Simulation summary

Q: What does DFT-PBEsol give for IrY3O in Cmcm?
A: The θD from elastic constants is 282.5 K.

Task: estimate the HISS+SOC result for the (100) surface of TlHfS2F in P21/m (15.0 Å film).
Answer: computed electronic band gap 2.67 eV

Q: What does HSE12 give for MnNi2Al3 in P4/mmm?
A: The computed electronic band gap is 0.00 eV.

Task: estimate the EAM (force field) result for Ti2NiPd5 in I4/mmm.
Answer: V/N 15.3 Å3/atom

Q: What does PET-MAD-S 1.6 (machine-learned potential) give for Mg4Se3S in R3m?
A: The G_Hill is 7.42 GPa, the E_Hill is 20.83 GPa, the enthalpy of mixing ΔH_mix from the I-43m end members MgSe and MgS is 0.437 meV per atom, the Poisson's ratio (Voigt–Reuss–Hill average) is 0.404, the aggregate compressional wave velocity VP is 4.407 km s⁻¹ and the polycrystalline shear wave velocity is 1.766 km s⁻¹.

Task: estimate the r²SCAN+rVV10 result for the (110) surface of IrNiCu2 in P4mm (3.7 Å film).
Answer: net magnetization 0.49 Bohr magnetons per atom

Task: estimate the DFT-HSE06 result for the point defect Te_P in In3NP2 in I-4m2 (sublattice concentration 1/10).
Answer: computed energy gap between occupied and unoccupied states 0.000 eV

Q: What does r²SCAN+rVV10 give for Sb substituting for Zn (site 4 of 4) in HgZn2Te3 in Pm (1 in 8) (remark: doubtful)?
A: The computed largest gap near EF is 0.261 eV.

Task: estimate the DFT-r2SCAN result for the point defect F_O (next to 2 Ir and 1 W) in WIrO5 in Amm2 (sublattice concentration 1/20).
Answer: DOS within ~0.4 eV of EF 0.289 states/eV per atom

Q: What does WC give for the point defect Vac_In^0 (site 4 of 6) in In2NP in P3m1 (36-atom host supercell) (remark: doubtful: the moment doesn't fit the electron count, so bands are partly filled on this k-mesh)?
A: The computed energy gap between occupied and unoccupied states is 0.000 eV.

Task: estimate the DFT-HSE06 result for YSr2AsO6 in R-3.
Answer: computed largest gap near EF 5.742 eV and computed energy gap between occupied and unoccupied states 5.742 eV

Task: estimate the DFT-r2SCAN result for the point defect Vac_Br^0 (next to 1 Hg) in HgPtCs2Br6 in I4/mmm (supercell size: 30 atoms, reference: pure elements).
Answer: E_f 1.98 eV